Calculated properties

When the gas-phase dissociation W(tBu)Cl5⁺ (rearranged) → W(tBu)Cl4⁺ + Cl is calculated with ωB97M-V//ωB97X-D3(BJ) (remark: not checked against measurements; a ground state's spin is unsure), the fragmentation energy at 0 K is 3.23 eV. When a free-standing (001) film of 6 cation layers cut from anatase (I41/amd) TiO2 (2×2 cell, with 3 NH3 taken up on each face per 57 Å² cell) is calculated with r2SCAN+rVV10 (remark: not checked against measurements; these methods wrongly put other TiO2 phases below rutile), the ΔE vs. bulk rutile (P42/mnm) + free NH3 at 0 K is 151.7 meV per cation and the ΔE_bulk of the parent crystal vs. rutile (P42/mnm) is -4.3 meV per cation. We ran r2SCAN (VASP) on Ga on Ge's site at the extrinsic stacking fault on (111) in Ge in Fd-3m (charge 0, with its carrier, as in a heavily doped crystal, relative to its site in the bulk) (remark: not checked against measurements) and found that its site energy ΔE in a cubic (ABC) stacking environment, 1.2 Å from the central plane of the planar defect is -0.012 eV, its site energy at 2.0 Å from the fault center (hexagonal stacking) is -0.014 eV, its site energy at 4.5 Å from the fault center (hexagonal stacking) is -0.008 eV, its site energy ΔE in a cubic (ABC) stacking environment, 5.3 Å from the central plane of the planar defect is -0.003 eV and its site energy ΔE in a cubic (ABC) stacking environment, 8.6 Å from the central plane of the planar defect is -0.003 eV. We ran r2SCAN on bcc Mo(211) under a thin melt-quenched Ru layer (33 atoms/nm² layer, averaged over 2 samples, 146 Å² surface cell) (remark: a learned potential made the layer; the samples are probably one ordered structure) and found that its avg. Mo-Ru bond length, deposit–substrate is 2.82 angstrom. When the gas-phase reaction GeH2Et2 → GeHEt2 + H is calculated with ωB97M-V//PBE0-D3(BJ), the DH_298 (bond dissociation enthalpy) is 353.6 kJ/mol, the Gibbs free energy of reaction at 298 K and 1 bar is 316 kJ/mol, the Gibbs free energy of reaction at 500 K and 1 bar is 291 kJ/mol and the Gibbs free energy of reaction at 700 K and 1 bar is 264 kJ/mol. We ran RPBE on a regular Hf-O bond near the interface of amorphous HfO2 on amorphous In2O3 (2.0 Å into the amorphous HfO2 from interface 1, total charge 0, reaction: Hf-O + H2 → Hf-H + H-O) (remark: one path at one site in one model; an end point may not be fully relaxed; the path dips below its end; the products have a lower arrangement; not checked against measurements) and found that its reverse activation energy is 0.58 eV and its reaction energy, ΔE is 1.04 eV. We ran PBE0-D3(BJ) on the gas-phase reaction Te(NEtMe)2 + NH3 → Te(NH2)(NEtMe) + HNEtMe (remark: not checked against measurements; the barrier from the reactants' complex may be much higher) and found that its enthalpy of activation at 298 K (one step, relative to separated reactants) is 61.3 kJ/mol and its activation entropy ΔS‡ at 298 K and 1 bar, elementary step, referenced to the isolated reactants is -154 J/(mol K). We ran r2SCAN+rVV10 on the reaction aniline → NHPh* + H* (by N-H scission, with further changes of bonds) on bare TiSi2 (C54) (001) (1.57 nm² supercell) (remark: other bonds change too; the slab has a lower form) and found that its q_Bader of the reacting Ti atom at the transition state is 1.39 e, its q_Bader of the reacting N atom at the transition state is -1.20 e and its q_Bader of the reacting H atom at the transition state is -0.07 e. We ran r2SCAN on an ordered alloy with As substituting for 1 of 16 Si atoms in Si in Fd-3m (electrically neutral F-43m cell of Si15As, tensile test along [111], fully relaxed apart from the imposed strain) (remark: not checked against measurements; earlier instabilities weren't tested) and found that its ideal tensile strength (ITS, first local maximum in true stress) is 17.6 GPa, its critical engineering strain εc at peak tensile stress is 17.5 % and its relative change in ideal tensile strength (ITS) compared with the undoped material is -17.7 %. When Ga on Dy's site in Dy2O3 in Ia-3 (on the 8a site with 6 O neighbours at a mean 2.28 Å) is calculated with HSE06, the nearest-neighbour Ga–O distance, charge state +2 is 1.89 angstrom, the Ga displacement from the ideal lattice site, charge state +2 is 0.38 angstrom, the nearest-neighbour Ga–O distance, charge state 0 is 2.08 angstrom, the Ga displacement from the ideal lattice site, charge state 0 is 0.01 angstrom, the nearest-neighbour Ga–O distance, charge state -2 is 2.49 angstrom and the Ga displacement from the ideal lattice site, charge state -2 is 0.02 angstrom. When cyclo[CH2CH2CHCHCH]* → CpH* + H* on Si-terminated NbSi2(10-12) is calculated with rev-vdW-DF2 (remark: not checked against measurements), the surface reaction energy ΔE, each adsorbate in its own cell is 0.09 eV. When Zn in place of one Mo atom 1.4 Å below the Mo(100) surface is calculated with rev-vdW-DF2, the height of the zinc atom over the uppermost atoms of the pristine surface is -1.24 angstrom, the off-center displacement of Zn is 0.20 angstrom, the nearest Zn–Mo separation is 2.86 angstrom, the Bader charge on Zn is -0.17 e and the largest shift in a host atom's position is 0.55 angstrom.